{"compound": "P vacancy near the Al2O3/InP(001) (In-terminated) interface", "system": "1.9 Å into the InP from interface 2, the lower cation-terminated (001) face of InP against Al2O3, at a site bonded to 4 In", "method": "HSE06", "remark": "one site in one model; the defect moves or rebonds away from this site", "net spin polarization N↑ − N↓ in charge state +3 [μ_B]": 0.00, "d_min(In–In) across the vacancy, q = +3 [Å]": 3.64}
{"compound": "Ge-Si bond breaking by HF(aq) in SiGe modeled as a Ge(OH)F2-SiH3 cluster", "system": "microsolvated by 3 extra waters, 1 mol/L etchant, associative route", "method": "ωB97M-V/SMD//B3LYP-D4", "remark": "this method missed its lab check", "free energy of the pre-reaction complex with respect to the isolated reactants at 25 °C [kJ mol⁻¹]": 25.9, "free energy ΔG of the reaction intermediate referenced to infinitely separated reactants (adduct, 25 °C) [kJ mol⁻¹]": 18.5, "G(TS2) − G(separated reactants) for Ge–Si bond breaking with H transfer at 25 °C [kJ mol⁻¹]": 193.7, "free energy of the product complex with respect to the isolated reactants at 25 °C [kJ mol⁻¹]": 3.2}
{"compound": "fivefold-coordinated site on GaF3(01-12)", "system": "reaction Ga(Me2amd)3* → Ga vacancy + Ga(Me2amd)3(g) (Me2amd = N,N'-dimethylacetamidinate) at a top Ga atom (originally bonded to 5 F), periodic surface cell, 2.01 nm² in area", "method": "r2SCAN+rVV10", "remark": "not checked against measurements; a state may be metastable", "desorption energy (E_des) of the etch product [eV]": 4.57}
{"compound": "the reaction Ti(N(CH3)2)Cl* → TiCl* + N(CH3)2* on N/Ti-terminated TiN(100)", "method": "r2SCAN+rVV10//rev-vdW-DF2", "remark": "this method puts whole depositions too far uphill", "reaction energy with each species adsorbed separately [eV]": 1.64}
{"compound": "amorphous indium gallium zinc oxide with an atomic ratio of In:Ga:Zn = 5:1:6", "system": "O atom (bonded to 1 In and 2 Zn; to 2 In and 2 Zn without the defect; 3.49 Å from the defect) at an O vacancy with one H 3.2 Å away (charge -1; as H on metal; the missing O was bonded to 1 In, 1 Ga and 1 Zn; the metals nearest to the vacant site are In at 1.7 Å, In at 2.0 Å, In at 2.3 Å, Zn at 2.3 Å and Zn at 3.7 Å)", "method": "LAK on r2SCAN geometries", "remark": "such values missed their lab check; a learned potential made the glass; the structure isn't a minimum in HSE06; metals trap two of the electrons, and in HSE06 such forms are almost never as stable as charge +1", "C_Q (e²qQ/h) of ¹⁷O [MHz]": 2.73}
{"compound": "Mo", "space_group": "#229", "system": "ordered alloy with Ca substituting for 1 of 16 Mo atoms, uncharged Mo15Ca ordered cell, symmetry Pm-3m, pulled along [100] under uniaxial stress", "method": "RPBE", "Cauchy stress at 13.8% tensile strain [GPa]": 21.7, "Cauchy stress at 15% tensile strain [GPa]": 21.1}
{"compound": "a single Au adatom on Rh(111) under 1.5% of biaxial compression", "method": "r2SCAN+rVV10", "remark": "this method missed its lab check on metal adatoms; the slab's magnetism may be an artefact", "adsorption energy referenced to the isolated gas-phase atom (negative if bound) [eV]": -3.431}
{"compound": "unmodified GaN (10-10) surface", "system": "ordered monolayer of the carboxylic acid C12H24O2 (R-COOH → RCOO* + H*, R = undecyl, H* on a surface anion)", "method": "optB88-vdW on rev-vdW-DF2 geometries", "remark": "this kind of calculation missed its lab check", "grafting density giving the lowest per-molecule energy (of 2.43, 3.04 and 4.06) [molecules/nm²]": 3.04}
{"compound": "the gas-phase silylation Co(EtCp)2 + SiH4 → Co(EtCp)(SiH3) + EtCpH", "system": "EtCpH: 1-ethylcyclopentadiene", "method": "ωB97X-D3(BJ)", "activation entropy at 298 K and 1 bar relative to the separated reactants on the doublet surface [J/(mol K)]": -149.6, "ZPVE term in the enthalpy barrier for the doublet channel with respect to infinitely separated reactants [kJ mol⁻¹]": 4.4}
{"compound": "monoclinic ZrO2(010) sandwiched between TiN(001) electrodes with an excess of 5.5 O atoms/nm²", "system": "added Mg atom (bonded to 5 O at 1.99 to 2.19 Å; 3.2 Å into the monoclinic ZrO2(010) from the electrode's outer plane) at Mg on Zr's site (3.2 Å into the monoclinic ZrO2(010) from the electrode's outer plane) in a stack", "method": "r2SCAN ΔSCF", "remark": "atoms' shifts narrowly missed their lab check; one small model of the interface; includes a wider rearrangement of the stack; the oxide's binding energies are probably too high", "Mg 2p core-electron binding energy (CEBE) from the Fermi level, with one-line calibration to experiment [eV]": 50.00}
{"compound": "wurtzite AlN", "system": "yttrium-titanium pair (Y_Al–Ti_Al), minimum-energy configuration at every charge state", "method": "DD-r2SCAN", "remark": "not checked against measurements", "P_min (q = 0), lowest principal value of the elastic dipole tensor P_ij (P > 0 for expansion) [eV]": 14.2, "P_2 (q = 0), elastic dipole tensor eigenvalue with P_1 ≤ P_2 ≤ P_3 (positive for expansion) [eV]": 27.9, "largest principal value of the elastic dipole tensor in charge state 0 (positive for lattice expansion) [eV]": 29.6}
{"compound": "loss of one H atom from adsorbed CH2CCH2 to the Pt(111) surface, leaving CH2CCH* and H*", "method": "RPBE//rev-vdW-DF2", "remark": "not checked against measurements", "reaction energy with each species adsorbed separately [eV]": 0.11}